Computed values

## molybdenum germanide (MoGe2) in P6222, hexagonal
PBEsol results
E_form: -0.2 eV atom⁻¹

## Ga2VO4 in Imma, element: V
PBEsol+U+V (U and V by linear response) results
PBEsol+U+V max. site moment: 2.22 μB

## titanium silicide (TiSi) in Fm-3m, cubic, nonmagnetic calculation
r²SCAN results
mass density: 3.83 g/cm³
atomisation energy per atom: 5.13 eV atom⁻¹
D(E_F): 0.212 per eV per atom
experimental value: TiSi (orthorhombic, Pnma): density 4.24 g/cm³

## cubic Laves phase ZrW2
r²SCAN results
elongation of the equilibrium morphology: 1
flatness of the Wulff construction: 1
Wulff-averaged surface energy: 3.159 J m-2
energy of formation of a 5 nm nanocrystal: 0.312 eV atom⁻¹
sphericity of the Wulff shape: 0.98

## calcium thorium nitride (CaThN2) in R-3m, rhombohedral
HSE06 results
calculated smallest direct band-gap energy E_g,dir: 2.24 eV

## Co4RuAl in C2/m, (101) surface
r²SCAN results
E_vac − E_F: 4.8 eV

## strontium scandium oxide (SrSc2O4) in Pnma, orthorhombic
r²SCAN results
E_form: -3.6 eV atom⁻¹

## intermetallic Zr4CoPd in I422, tetragonal, (211)-oriented surface
r²SCAN results
surface energy σ: 1.7 J m-2

## HgGa4P4Se in R3m, rhombohedral
HSE06+D3 results
magnetization M: 0.0 Bohr magnetons per atom

## Tl2HfSeS2 in P21/m, monoclinic
r2SCAN+rVV10 results
magnetization M: 0.0 Bohr magnetons per atom

## Ba4SrAu2O8 in I4/mmm
HSE06 results
calculated electronic band gap: 2.8 eV

## AlSe in P63/mmc
optB86b-vdW results
energy barrier for interlayer sliding: 1.08 meV/Å²
sliding energy barrier (higher value if there are two interlayer gaps): 1.08 meV/Å²